Calculated properties

r²SCAN+U shifted to the HSE06 gap gives V₄CaSr₃O₁₂ (Cm) a calculated excess of the optical onset over the energy gap of 0.21 eV, an energy at which direct absorption first reaches 10 per micrometre of 2.22 eV, a linear absorption coefficient (direct transitions, 589 nm) of 0.29 per μm and a η_max of an ideal 0.5 μm thick solar cell (direct transitions only) of 18.0 %.

r²SCAN+U+rVV10 shifted to the HSE06 gap predicts that RuNiCsCl₆ (P312) has a calculated excess of the optical onset over the energy gap of 0.12 eV, an energy at which direct absorption first reaches 10 per micrometre of 3.78 eV, a linear absorption coefficient (direct transitions, 589 nm) of 0.00 per μm and a η_max of an ideal 0.5 μm thick solar cell (direct transitions only) of 9.6 %.

r²SCAN shifted to the HSE06 gap with spin–orbit coupling gives C6H18I4N2Pb (P21/c) a calculated excess of the optical onset over the energy gap of 0.00 eV, an energy at which direct absorption first reaches 10 per micrometre of 2.82 eV, a linear absorption coefficient (direct transitions, 589 nm) of 1.8 per μm and a η_max of an ideal 0.5 μm thick solar cell (direct transitions only) of 20.7 %.

r²SCAN+rVV10 shifted to the HSE06 gap predicts that LaScSe3 (Pnma) has a calculated excess of the optical onset over the energy gap of 1.34 eV, an energy at which direct absorption first reaches 10 per micrometre of 2.47 eV, a linear absorption coefficient (direct transitions, 589 nm) of 2.7 per μm and a η_max of an ideal 0.5 μm thick solar cell (direct transitions only) of 5.7 %.